- interstitial oxygen near the SiO₂-on-Si₀.₅Ge₀.₅(001) interface, Si₀.₅Ge₀.₅ strained to Si, 2.4 Å into the amorphous SiO2 from interface 1, bonded to 2 Si at charge 0, bonded to 2 Si at charge -2: TASK (remark: one site in one model; one charge is only metastable; the defect moves or rebonds away from this site; its depth differs with its charge; the same calculation in HSE06 missed its lab check) trap energy E_T − E_V for the 0/-1 transition, with respect to the Si₀.₅Ge₀.₅ valence band -0.53 eV
- N on Ge's site with added H near the interface of pseudomorphic Si0.5Ge0.5 on Si(001), 3.1 Å into the Si0.5Ge0.5 from interface 1: HISS (remark: one site in one model; the passivant doesn't stay bonded at the defect; the same calculation in HSE06 missed its lab check) trap energy E_T − E_V for the 0/-1 transition, with respect to the Si₀.₅Ge₀.₅ valence band 0.73 eV